{"formula": "SrHf20Se12", "sg": "R-3m", "xc": "DFT-r2SCAN", "crystal density [g/cm3]": 11.00, "ΔE vs. competing phases [meV per atom]": 61, "energy of cohesion [eV/atom]": 5.84, "DOS at the Fermi level [per eV per atom]": 0.31}
{"formula": "K2AgSbO4", "sg": "P4/mmm, No. 123", "xc": "DFT-r2SCAN", "crystal density [g/cm3]": 4.85, "ΔE vs. competing phases [meV per atom]": 76, "energy of cohesion [eV/atom]": 3.67}
{"formula": "ErGaS3", "sg": "Ama2", "xc": "optB86b-vdW", "crystal density [g/cm3]": 4.47, "ΔE vs. competing phases [meV per atom]": 58}
{"formula": "Sr3Ir2O7", "sg": "P2/c", "xc": "DFT-r2SCAN", "crystal density [g/cm3]": 7.94, "ΔE vs. competing phases [meV per atom]": 31, "energy of cohesion [eV/atom]": 5.32}
{"formula": "BaSc8SnSb2Te7", "sg": "P2/m, No. 10", "xc": "DFT-r2SCAN", "crystal density [g/cm3]": 5.23, "energy of cohesion [eV/atom]": 4.42, "DOS at the Fermi level [per eV per atom]": 0.314}
{"formula": "GaAl3Te5", "sg": "R32, No. 155", "xc": "r2SCAN+rVV10", "crystal density [g/cm3]": 4.71, "ΔE vs. competing phases [meV per atom]": 33, "energy of cohesion [eV/atom]": 3.42}
{"formula": "KAg(CN)2", "sg": "P-31c, No. 163", "xc": "DFT-r2SCAN", "crystal density [g/cm3]": 2.42, "ΔE vs. competing phases [meV per atom]": 202, "energy of cohesion [eV/atom]": 4.80, "experiment": "density 2.36 g/cm³ (298 K)"}
{"formula": "CaYCo2Al4", "sg": "P21/m", "xc": "DFT-r2SCAN", "crystal density [g/cm3]": 4.09, "energy of cohesion [eV/atom]": 4.14, "DOS at the Fermi level [per eV per atom]": 0.679}
{"formula": "LaPdZn", "sg": "Pnma", "xc": "DFT-r2SCAN", "crystal density [g/cm3]": 7.99, "ΔE vs. competing phases [meV per atom]": -28, "energy of cohesion [eV/atom]": 3.89, "DOS at the Fermi level [per eV per atom]": 0.73}
{"formula": "Al7Ge9Te8", "sg": "R3m, No. 160", "xc": "optB86b-vdW", "crystal density [g/cm3]": 4.52, "ΔE vs. competing phases [meV per atom]": 41, "DOS at the Fermi level [per eV per atom]": 0.13}
{"formula": "HfZr3C4", "sg": "Pm-3m, No. 221", "xc": "DFT-PBEsol", "crystal density [g/cm3]": 8.24, "ΔE vs. competing phases [meV per atom]": 3, "DOS at the Fermi level [per eV per atom]": 0.15}
{"formula": "Cu11Se6", "sg": "P-1, No. 2", "xc": "DFT-r2SCAN", "crystal density [g/cm3]": 6.30, "ΔE vs. competing phases [meV per atom]": 14, "energy of cohesion [eV/atom]": 3.57, "DOS at the Fermi level [per eV per atom]": 0.29}